Calculated properties

Task: estimate the PBEsol result for NbLaCa2O6 [C2/m].
Answer: transverse sound velocity v_t of the polycrystalline aggregate 3.239 km s⁻¹ and Debye characteristic temperature from elastic data 448.5 K

Q: What does rev-vdW-DF2 give for IrZrCa [P4/nmm]?
A: The mean density of states in a window of roughly ±0.2 eV centred on E_F is 1.088 states/eV per atom.

Task: estimate the r²SCAN+SOC result for Zn3CuCa2 [R-3m].
Answer: volume 19 Å³ per atom

Task: estimate the HSE06+BSE result for AuNaS [Cmcm].
Answer: 589 nm refractive index with excitonic contributions included 2.683

Task: estimate the SevenNet-l3i5 (machine-learned potential) result for ordered Ag2Sn0.25Ge0.75 [P1].
Answer: E_form 0.1 eV per atom

Q: What does HSEsol give for hexagonal TaB2?
A: The mean density of states in a window of roughly ±0.2 eV centred on E_F is 0.271 states/eV per atom and the mean carrier speed at the Fermi energy is 10.55 10⁵ m/s.

Task: estimate the GFN1-xTB (tight binding) result for Ni2PtSi4 [R-3m].
Answer: softest optical mode frequency at q = 0 (negative if unstable) 42.35 cm⁻¹

Task: estimate the PBEsol result for NiGe [P4/nmm] ((110) in-plane biaxial strain of -4.5%).
Answer: softest optical mode frequency at q = 0 (negative if unstable) 106.6 cm⁻¹

Q: What does r2SCAN give for Sn2BaO3 [C2/c]?
A: The volume is 21 Å³ per atom.

Task: estimate the MS-PBEl result for InTa3 [Pm-3n].
Answer: volume 18 Å³ per atom

Task: estimate the PBEsol result for ordered Ti1.5Zr1.5Au [R32] (cell parameters taken from Ti3Nb3Au2).
Answer: electrical resistivity at 300 K 33 micro-ohm cm

Task: estimate the MACE-MPA-0 (machine-learned potential) result for Sn2ZrGeO8 [I-4].
Answer: E_form -2.1 eV per atom

Q: What does r2SCAN give for SnCa2Te2Se [C2/m]?
A: The calculated band gap is 1.3 eV.

Task: estimate the AM05 result for Cd3BeS4 [P-43m] ((001) in-plane biaxial strain of +1%).
Answer: calculated E_g (direct) 1.676 eV

Task: estimate the HSE06+D3 result for Y2MgTe4 [R-3m] (cell parameters taken from MgBi2Te4).
Answer: calculated band gap 1.7 eV

Task: estimate the rSCAN result for ZnNiRuTi [Pmmm].
Answer: volume 13 Å³ per atom

Q: What does r2SCAN give for Rh4Cr [I4/m] (uniaxial strain ∥ [100]: +0.5%) (remark: without LO-TO splitting)?
A: The highest-frequency Γ mode without LO–TO splitting is 220 cm⁻¹.

Task: estimate the PBEsol+D3 result for ordered Mg0.125Cd0.875Te [P3m1].
Answer: calculated E_g (direct) 0.785 eV

Q: What does PBEsol+DMFT give for Zn2RhCa [R3m]?
A: The largest long-lived d-shell local moment in the paramagnetic state is 0.025 μ_B, the largest instantaneous d-shell moment m_inst is 0.924 μ_B and the QP mass enhancement is 1.030.

Task: estimate the HSE06+D3(BJ) result for C2Cl4S2 [P2_1/c] (under 1.5 GPa pressure).
Answer: volume 20 Å³ per atom

Task: estimate the HSE06 result for Ag2Au3 [C2/m] ((001) in-plane biaxial strain of +2.4%).
Answer: calculated band gap 0.0 eV

Task: estimate the HSE06 result for Si4C3Ge [Pmm2] (under 6 GPa pressure) (remark: doubtful: the cell isn't fully relaxed).
Answer: volume 12 Å³ per atom

Task: estimate the rMS-RPBEl result for Cu3Li [Pmm2] (cell parameters taken from PdCu3) (remark: doubtful).
Answer: mean carrier speed at the Fermi energy 8.458 10⁵ m/s

Task: estimate the r2SCAN result for TlPS2Se2 [P1].
Answer: D_calc 4.561 g cm⁻³, ⟨d_NN⟩ 2.194 Å, length of lattice vector a 5.940 Å, b lattice parameter 5.947 Å, cell length c 6.221 Å and average nearest-neighbor distance at the 4-coordinate Tl site 2.650 Å